Task: estimate the r²SCAN result for Al4 Ni3 Si3 (Im-3m, No. 229).
Answer: theoretical E_gap 0.00 eV